Calculated properties

DFT-PBEsol gives a sheet of VAsBr (on the lattice of TaAsBr) a magnetization M of 0.16 μB/atom.